Simulation summary

## Sc4In4Te7Se in R3m
r2SCANh results
calculated band gap Eg: 0.21 eV

## C6H3I2NO3 in P-1
r2SCAN results
remark: doubtful: it includes the strain energy of another functional's geometry
formation energy from the elements: -0.15 eV/atom

## TaSn3S2Se6 in P3m1
r2SCAN+rVV10 results
formation energy from the elements: -0.57 eV/atom

## HfZrTi6Ge4 in Amm2
PET-OMat-S (machine-learned potential) results
formation energy from the elements: -0.64 eV/atom

## ZrTiPd2Si2 in P-4m2
DD-RSH-CAM results
calculated band gap Eg: 0.80 eV

## HgN2 in C2/m, at 2 GPa
PBEsol results
crystallographic density Dx: 6.865 g/cm³
mean nearest-neighbor separation: 1.736 Å
d_min(Hg–first shell): 2.999 Å
maximum distance from Hg to its first-shell neighbors: 3.342 Å
dilatation ΔV/V: -27.89 %

## BeAu2F4 in I-42m
r2SCAN results
average volume per atom: 14.4 Å³/atom

## Mg2Pt3Si in R-3m
SCAN results
DOS near EF (about ±0.2 eV): 0.220 states/eV per atom